DFT results

bare (0001) face of ruthenium, reaction Ir(MeCp)(chd) → Ir(MeCp)* + chd* (Ir(MeCp)(chd) = (1,3-cyclohexadiene)(methylcyclopentadienyl)iridium), 1.01 nm² supercell by optB88-vdW//r2SCAN+rVV10 (remark: r2SCAN+rVV10 missed its lab check on barriers; crowded by its periodic images; the adsorbed molecule has a nearly broken bond; the saddle covers only part of the step) -> activation barrier (from the adsorbed state) 1.07 eV
a-HfO$_2$ slab with 6.7 surface OH per nm², reaction C2H5S2* → C2H4S + S* + H* at a full inhibitor layer of 1,2-ethanedithiol (bound by ethanedithiol + OH* → C2H5S2* + H2O; 3.3 per nm²), 1.19 nm² supercell by optB88-vdW//r2SCAN+rVV10 (remark: r2SCAN+rVV10 missed its lab check on layers' densities and losses; one patch of a glass that a learned potential made) -> activation barrier 2.28 eV, reaction energy (to the adsorbed products) 1.06 eV, reaction energy (to the separated products) 1.92 eV, desorption energy of the gaseous product 0.85 eV
α-cristobalite SiO2(101) with 4.9 Si-H per nm², reaction Si-H* + Hf(NEtMe)4 → Si-NEtMe* + HfH(NEtMe)3 (Hf(NEtMe)4 = tetrakis(ethylmethylamido)hafnium), 1.63 nm² cell, gas at 10 Pa by transition-state theory on optB88-vdW//r2SCAN+rVV10 (remark: r2SCAN+rVV10 missed its lab check on sticking probabilities; an unconfirmed saddle; with estimated vibrations) -> Arrhenius activation energy of the reaction from the adsorbed state (250 °C) 0.65 eV, log10 of the rate constant of the reaction from the adsorbed state in s⁻¹ (250 °C) 2.5, log10 of the reverse rate constant in s⁻¹ (250 °C) 11.1, log10 of the reaction probability per collision (250 °C) -8.1
TiN (100), bare, H2 adsorbed on a full inhibitor layer of CF3COOH (bound by CF3COOH → C2O2F3* + ½ H2; 5.6 per nm²), supercell area 1.78 nm², p$_{gas}$ = 10 Pa by transition-state theory on r2SCAN+rVV10 (remark: this method missed its lab check on layers' densities and losses) -> log10 of the equilibrium fractional coverage by the intact molecule, ignoring reactions (250 °C) -6.5
bare (0001) face of cobalt, reaction C5H14NSi* + H2O → SiMe3(NMe2) + OH* at a full inhibitor layer of (dimethylamino)trimethylsilane (bound by SiMe3(NMe2) → SiC5H14N* + ½ H2; 2.0 per nm²), 1.47 nm² supercell by r2SCAN+rVV10 (remark: this method missed its lab check on layers' densities and losses) -> activation barrier (from the adsorbed state) 0.87 eV, transition-state energy (relative to the separated reactants) 0.39 eV, largest barrier from a minimum on the path itself 1.01 eV, reaction energy (from the separated reactants to the adsorbed products) -1.00 eV, reaction energy (from the separated reactants to the separated products) -0.16 eV, desorption energy of the gaseous product 0.84 eV
bare W(110), reaction [C4H9S]* + W(CO)6 → [C4H9S]W(CO)5* + CO at a full inhibitor layer of butanethiol (bound by BuSH → C4H9S* + ½ H2; 6.1 per nm²), 1.48 nm² cell, gas at 10 Pa by transition-state theory on optB88-vdW//r2SCAN+rVV10 (remark: not checked against measurements; a higher saddle may lie on the way; from a constrained structure, not a true saddle; other bonds change too; the true top may be higher; with estimated vibrations) -> log10 of the net rate per site in s⁻¹, ignoring competing reactions (150 °C) -46.1, log10 of the net rate per site in s⁻¹, ignoring competing reactions (250 °C) -38.1, log10 of the net rate per site in s⁻¹, ignoring competing reactions (350 °C) -32.6
bare cubic TaN(100), distorted, MoCl5 adsorbed on a full inhibitor layer of bis(dimethylamino)dimethylsilane (bound by SiMe2(NMe2)2 → SiC4H12N* + C2H6N*; 1.3 per nm²), less one molecule per cell,, 1.54 nm² cell by transition-state theory on rev-vdW-DF2//r2SCAN+rVV10 (remark: not checked against measurements; its electronic state is in doubt; the ideal slab's distortion is peculiar to this cell; with estimated vibrations) -> Arrhenius activation energy of molecular desorption (400 °C) 7.41 eV, log10 of the rate constant of molecular desorption in s⁻¹ (250 °C) -51.8, log10 of the rate constant of molecular desorption in s⁻¹ (400 °C) -35.8, log10 of the rate constant of molecular desorption in s⁻¹ (550 °C) -25.7
bare (111) face of copper, dicobalt hexacarbonyl tert-butylacetylene adsorbed, 1.48 nm² supercell by r2SCAN+rVV10 (remark: a lower, reacted state exists; the adsorbed molecule has a nearly broken bond) -> shortest distance from the molecule's C to the surface's Cu 2.01 Å, shortest distance from the molecule's Co to the surface's Cu 2.51 Å, elongation of the molecule's most stretched Co-Co bond on adsorption 41 %, net Bader charge of the adsorbed molecule -0.97 e
(0001) surface of β-Si$_3$N$_4$ bearing 6.0 chlorine atoms and 6.0 NH groups per square nanometer, reaction MoCl5 → MoCl4(Cl)* + Cl* (in which the surface's Si-Cl bond parts, with what it took from the surface in brackets), supercell area 1.50 nm², p$_{gas}$ = 10 Pa by transition-state theory on optB88-vdW//r2SCAN+rVV10 (remark: r2SCAN+rVV10 missed its lab check on sticking probabilities) -> Arrhenius activation energy of the reaction from the adsorbed state (250 °C) 1.70 eV, log10 of the rate constant of the reaction from the adsorbed state in s⁻¹ (250 °C) -4.6, log10 of the reverse rate constant in s⁻¹ (250 °C) -4.3, log10 of the reaction probability per collision (250 °C) -17.5
bare (110) face of molybdenum, reaction [C4H9S]* + Al(iBu)3 → iBu* + [C4H9S]Al(iBu)2 (Al(iBu)3 = triisobutylaluminium) at a full inhibitor layer of butanethiol (bound by BuSH → C4H9S* + ½ H2; 5.9 per nm²), less one molecule per cell,, supercell area 1.54 nm², p$_{gas}$ = 10 Pa by transition-state theory on optB88-vdW//r2SCAN+rVV10 (remark: not checked against measurements; a structure isn't fully relaxed; from a constrained structure, not a true saddle; the final products' energy is unknown; with estimated vibrations) -> log10 of the net rate per site in s⁻¹, ignoring competing reactions (150 °C) -44.8, log10 of the net rate per site in s⁻¹, ignoring competing reactions (250 °C) -37.0, log10 of the net rate per site in s⁻¹, ignoring competing reactions (350 °C) -31.6
hydroxylated m-ZrO$_2$($\bar{1}$11) surface (bridging OH density 4.5 nm⁻²) with the adsorbed O-MoO$_2$Br* formed by O-H* + MoO$_2$Br$_2$ → O-MoO$_2$Br* + HBr, reaction MoO2Br* + H2 → MoHO2* + HBr, 1.33 nm² supercell by HSE06-D3(BJ)//r2SCAN+rVV10 (remark: not checked against measurements; the reference surface relaxed to a lower form) -> transition-state energy (relative to the separated reactants) 1.42 eV, reaction energy (from the separated reactants to the adsorbed products) 1.28 eV, reaction energy (from the separated reactants to the separated products) 1.61 eV, desorption energy of the gaseous product 0.34 eV
adsorbate-free Ge(100) with p(2×2) dimer buckling, reaction Si3H8 → Si2H5* + SiH3*, 1.28 nm² supercell by r2SCAN+rVV10 (remark: this method missed its lab check on barriers; a lower path may exist) -> activation barrier (from the adsorbed state) 0.88 eV, transition-state energy (relative to the separated reactants) 0.09 eV
amorphous MoO3 with 4.1 OH per nm² (a model of molybdenum's native oxide), carrying the product of O-H* + MoO2(acac)2 → O-MoO2(acac)* + Hacac, reaction MoO2(acac)* + H2 → (MoO2(acac)·H2)* (with its H-H bond parted), 1.46 nm² cell by rev-vdW-DF2//r2SCAN+rVV10 (remark: not checked against measurements; one patch of a glass that a learned potential made; the precursor's own reaction is doubtful) -> reaction energy (from the separated reactants to the adsorbed products) -0.11 eV
amorphous Al$_2$O$_3$ (7.2 OH·nm⁻²) following chemisorption of Ru(chd)(CO)$_3$ as Ru(chd)(CO)$_2$* + CO, reaction Ru(chd)(CO)2* + H2 → RuH(CO)2(chd·H)* (and then RuC8H10O2 leaves to the gas), supercell area 1.11 nm², p$_{gas}$ = 10 Pa by transition-state theory on r2SCAN+rVV10 (remark: not checked against measurements; an upper limit; one patch of a glass that a learned potential made; the path runs on past a lower product; the saddle covers only part of the step; the saddle may be that of another motion; the slab has a lower form; with estimated vibrations) -> log10 of the net rate per site in s⁻¹, ignoring competing reactions (150 °C) -9.9, log10 of the net rate per site in s⁻¹, ignoring competing reactions (250 °C) -6.5, log10 of the net rate per site in s⁻¹, ignoring competing reactions (350 °C) -4.2, log10 of the net rate per site in s⁻¹, ignoring competing reactions (450 °C) -2.6
bare (111) face of platinum, reaction C4H9S* → C4H9* + S* at a full inhibitor layer of butanethiol (bound by BuSH → C4H9S* + ½ H2; 5.4 per nm²), 1.67 nm² supercell by transition-state theory on rev-vdW-DF2//r2SCAN+rVV10 (remark: r2SCAN+rVV10 missed its lab check on layers' densities and losses; the reference surface relaxed to a lower form; with estimated vibrations) -> Arrhenius activation energy of the forward reaction (250 °C) 0.69 eV, log10 of the rate constant of the forward reaction in s⁻¹ (250 °C) 6.3, log10 of the forward rate per site in s⁻¹, ignoring the reverse reaction (250 °C) 6.3
2×1-reconstructed Si(100) with both atoms of each dimer terminated by one Cl apiece, tetrakis(ethylmethylamido)hafnium adsorbed, 1.18 nm² supercell by transition-state theory on HSE06-D3(BJ)//r2SCAN+rVV10 (remark: not checked against measurements; an electron probably moves on adsorption; crowded by its periodic images) -> Arrhenius activation energy of molecular desorption (250 °C) 0.70 eV, log10 of the rate constant of molecular desorption in s⁻¹ (150 °C) 10.9, log10 of the rate constant of molecular desorption in s⁻¹ (250 °C) 12.5